Calculated properties

amorphous oxide of In and Zn in the atomic ratio 1:3, Zn atom (with a share of the trapped electrons; neighbours O at 2.01, 2.05 and 2.05 Å; nearest metal Zn at 2.45 Å; 4.82 Å from the defect) at interstitial H (charge -1; as a hydroxyl; nearest metals Zn at 2.3 Å, Zn at 2.5 Å, Zn at 2.6 Å, In at 2.7 Å and Zn at 3.0 Å) by r2SCAN (remark: a learned potential made the glass; it may ionize in a larger cell; metals trap two of the electrons, and in HSE06 such forms are almost never as stable as charge +1) → increase in s-electron count within the atomic sphere relative to the same atom without the defect 0.10
acac/Rh(111), 1.57 nm² cell, acac: acetylacetonate by rev-vdW-DF2 → WF at 2.5 per nm² 4.24 eV, Δq_Bader per adsorbate (mean, negative for electron gain) at 2.5 nm⁻² -0.76 e, WF at 3.2 per nm² 3.28 eV, Δq_Bader per adsorbate (mean, negative for electron gain) at 3.2 nm⁻² -0.51 e, WF at 4.5 per nm² 3.55 eV, Δq_Bader per adsorbate (mean, negative for electron gain) at 4.5 nm⁻² -0.47 e
anatase TiO2 with 2 P for Ti and 2 N for O in 8 formula units, lowest arrangement found, stress-free, space group P21 by r2SCAN+rVV10 (remark: not checked against measurements) → ⟨Ti–X⟩ bond length 1.932 Å, minimum Ti bond distance d_min 1.790 Å, effective coordination number (ECN) of titanium 5.4, max. Ti displacement from ideal site 0.27 Å, ⟨P–X⟩ bond length 1.584 Å, minimum P bond distance d_min 1.544 Å
Zn (zinc metal) (space group P63/mmc), (10-10) cleavage, cleaved between atomic layers spaced 1.51 Å apart by r2SCAN → cleavage stress σ at an opening of 1.05 Å (unrelaxed) 9.53 GPa, cleavage stress σ at an opening of 1.4 Å (unrelaxed) 5.76 GPa, cleavage stress σ at an opening of 1.9 Å (unrelaxed) 2.96 GPa, cleavage stress σ at an opening of 2.6 Å (unrelaxed) 1.36 GPa, cleavage stress σ at an opening of 3.6 Å (unrelaxed) 0.42 GPa